Calculated properties

rVV10 gives a neutral W vacancy (site 3 of 3) in TaW3Se7Te (P3m1) (48-atom cell, from the pure elements) an energy of formation of 4.0 eV.

r2SCAN+rVV10 predicts that tetragonal Ti2CoPd (110) (P4/mmm) (7.9 Å film) (remark: doubtful) has a density of states within about 0.2 eV of the Fermi energy of 0.825 states/eV per atom, a spin polarisation of the electronic states near the Fermi level of 10.83 % and a largest local spin magnetic moment μ_spin of 1.410 μ_B.

LDA predicts that Cl substituting for Se (site 2 of 3) in beta-Ga2Se3 (Cc) (1 in 30) (remark: doubtful: it includes the strain energy of another functional's geometry) has a substitution energy of 0.6 eV.

rev-vdW-DF2 predicts that a neutral strontium vacancy in tetragonal Sr2AuBi (P4/mmm) (32-atom cell, from the pure elements) (remark: doubtful: it includes the strain energy of another functional's geometry) has an energy of formation of 2.4 eV.

PBEsol predicts that rhombohedral LaYAsSb (11-20) (R3m) (4.3 Å film) has a conduction band minimum below the vacuum level of 3.3 eV.

PBEsol gives a neutral rhodium vacancy (12-fold site) in monoclinic Ti5MnRh6 (P2/m) (24-atom cell, from the pure elements) an energy of formation of 2.3 eV.

SevenNet-0 (machine-learned potential) gives cubic VMnAl2 (110) (F-43m) (12.4 Å film) a surface energy per unit area of 1.6 J m-2.

rVV10 predicts that monoclinic ZrPt4S5Se5 (Cm) has an E_form of -0.6 eV per atom.

r2SCAN gives tetragonal SrPdAuSi2 (100) (I-4m2) (8.7 Å film) a work function of 3.9 eV.

r2SCAN+rVV10 predicts that neutral cobalt on the magnesium site in rhombohedral MgCo2BiO6 (R3) (40-atom cell) (remark: doubtful: the run may have ended in a false, metastable or unconverged electronic or spin state) has a density of states within about 0.4 eV of the Fermi energy of 0.386 states/eV per atom, a spin polarisation of the electronic states near the Fermi level of -24.80 % and a cell spin magnetic moment of 15.4 μ_B.

PBEsol gives CaTi2O5 (P-1) a cell volume per atom of 12 Å³ per atom.

r2SCAN+rVV10 gives a nanosheet of PtPdTe3Se (remark: doubtful) a work function of 5.3 eV.

PET-OMat-S (machine-learned potential) predicts that a neutral B interstitial in V5Pd7 (C2/m) (36-atom cell, V-rich) has an energy of formation of 0.4 eV.

PET-MAD-S 1.6 (machine-learned potential) gives orthorhombic Ra2PdO3 (Immm) (remark: without LO-TO splitting) an ω_max(Γ) of 489 cm-1.

GAM gives rhombohedral Au6Zn8Ga (0001) (R-3) (10.7 Å film) a work function of 4.1 eV.

HSE06 predicts that monoclinic Ba4TeI4 (010) (C2/m) (7.3 Å film) has a theoretical energy band gap of 0.0 eV.